crystal & space group & case & theory & formation energy E$_f$ of the defect with charge -1 for a Fermi level at the top of the valence band [eV] & formation energy E$_f$ of the defect with charge -2 for a Fermi level at the top of the valence band [eV] \\
\hline
BaZrN$_2$ & P4/nmm & Ba antisite on the Zr site, growth conditions most conducive to defect formation & r²SCAN with HSE06 band edges & 3.46 & 4.89 \\